{"compound": "hydroxylated (101) face of α-cristobalite SiO2 with 4.9 OH nm⁻² present as single silanols", "system": "band of the Si-O stretch of OH bonded to Si (mixed with the motion of the slab's own bonds; 5 modes per cell) at the reacting site after the step O-SiMe3* + Si2Cl6 → O-Si(SiCl3)Cl2* + SiMe3Cl (earlier: SiMe3(NMe2) binds at O-H and loses NMe2 as HNMe2; SiCl3 = trichlorosilyl), in-plane cell area of 1.6 nm²", "method": "DFT-PBEsol", "remark": "the product may have lower forms", "mean length of the stretching bonds [Å]": 1.631}